Computed values

We ran DFT (r2SCAN) on Pt4AsS3 in No. 111 and found that its formation energy from the elements is -0.38 eV per atom.